crystal & symmetry & case & method & magnetization M [μB/atom] \\
\hline
Mg2Sc2MnS6 & C2/m & (110) surface, 10.4 Å film & DFT (PBEsol) & 0.45 \\
CsVSSe2(010) slab & P-1, #2 & slab thickness = 19.7 Å & r2SCAN+rVV10 & 0.27 \\
Ta2CrS5Se & Cm, #8 & 2D form, 2-layer-thick film & DFT-LDA & 0.21 \\
Sr3HfFe2O9 & P-3m1, #164 & - & PBEsol+U & 0.53 \\
ScCoCuIn(110) slab & F-43m, #216 & slab thickness = 6.6 Å & DFT (PBEsol) & 0.00 \\
Co4PtNi(110) slab & Pmm2, #25 & slab thickness = 4.1 Å & r2SCAN meta-GGA & 1.50 \\
MnIr2Al4 & - & (0001) film, about 13 Å thick (on the ordered crystal's own axes) & r2SCAN meta-GGA & 0.45 \\
Li2NiO2 & - & (0001) film, about 10 Å thick & DFT (PBEsol) & 0.40 \\